First-principles data

formula & symmetry & case & method & remark & DOS within ~0.4 eV of E$_{F}$ [states/eV per atom] \\
\hline
In$_{4}$AsSb$_{3}$ & R3m & - & PBE & doubtful & 0.069 \\
Al$_{3}$Cu & C2/m & neutral aluminum on the copper site ($\mathrm{Al_{Cu}}$), 48-atom cell & PBEsol & - & 0.333 \\
Al$_{4}$CuRu & I422 & nickel atom occupying a copper lattice site ($\mathrm{Ni_{Cu}}$), 1 in 4 & TPSS & - & 0.490 \\
Ni3Si & R-3m & under +1.2% of biaxial strain in the (111) plane & revPBE & doubtful & 0.527 \\
Si$_{3}$C$_{2}$Ge & P2$_{1}$ & neutral interstitial lithium atom ($\mathrm{Li_{i}}$), 24-atom cell & PBEsol & - & 0.213 \\
PtIrSi$_{2}$ & Pmn2$_{1}$ & - & PBE & - & 0.147 \\
Si2GeSn & P3m1 & Bi substituting for Sn (next to 3 Ge and 1 Si), 12.5% Bi & PBE & - & 0.143 \\
Co$_{2}$IrTa & P4/mmm & titanium atom occupying a tantalum lattice site ($\mathrm{Ti_{Ta}}$), 25% Ti & r²SCAN & - & 0.744 \\